First-principles data

harmonic transition-state theory on optB88-vdW//rev-vdW-DF2 run on decomposition of adsorbed CF3C(O)CC(CF3)O to adsorbed CC(CF3)O and adsorbed CF3CO on the Ir(100) surface (remark: the same calculation in rev-vdW-DF2 missed its lab check on barriers) finished: 200 °C forward rate constant, log10(k/s⁻¹) = 3.3, 300 °C forward rate constant, log10(k/s⁻¹) = 5.0, 400 °C forward rate constant, log10(k/s⁻¹) = 6.2, log10 k_b (s⁻¹ per site, unit coverages) at 300 °C = 2.5
harmonic transition-state theory on RPBE//rev-vdW-DF2 run on reaction MoCp2* → Mo(Cp)* + (Cp)* on Mo(111) (remark: an adsorbate's ring lies on the surface, and has nearly left its metal) finished: 200 °C forward rate constant, log10(k/s⁻¹) = 7.6, 300 °C forward rate constant, log10(k/s⁻¹) = 8.6, 400 °C forward rate constant, log10(k/s⁻¹) = 9.2
harmonic transition-state theory on optB88-vdW//rev-vdW-DF2 run on Rh(CH3)(PF3)2* + H* → Rh(PF3)2* + CH4* on Rh(100) (remark: the same calculation in rev-vdW-DF2 missed its lab check on barriers; a bond is so stretched that an adsorbate may be little more than its pieces; the barrier may be far too high, as the path may not begin at the reactant's lowest pose) finished: log10 of the forward rate constant in s⁻¹ at 200 °C, per site at unit coverages = 5.7, log10 of the forward rate constant in s⁻¹ at 300 °C, per site at unit coverages = 7.1, log10 of the forward rate constant in s⁻¹ at 400 °C, per site at unit coverages = 8.1
harmonic transition-state theory on rev-vdW-DF2 run on the reaction Ru(C2H5)Cp(CO)2* + O* → Ru(CH3CH)Cp(CO)2* + OH* on Ru(10-15) precovered with 5.9 O per nm², 1.69 nm² cell (remark: this method missed its lab check on clean surfaces' barriers; the layer rearranges into a higher form than its reference, and a lower one may exist; the search may have missed a lower arrangement of the layer; may be too fast, as any rise to the separated fragments isn't counted) finished: log10 of the forward rate constant in s⁻¹ at 200 °C, per site at unit coverages = 1.2, log10 of the forward rate constant in s⁻¹ at 300 °C, per site at unit coverages = 3.2, log10 of the forward rate constant in s⁻¹ at 400 °C, per site at unit coverages = 4.7